Calculated properties

compound; symmetry; system; functional; net moment [μB/atom]
FeNbO4; Cmmm; -; r2SCAN; 0.00
Mg4InFeO7; P63/mmc; -; PBE+U; 0.39
Ni2In-type MnNiGe; -; uniaxial [1-100] strain of -1.5%; PBE; 0.98
V2Te3; P-31c; -; r2SCAN; 0.81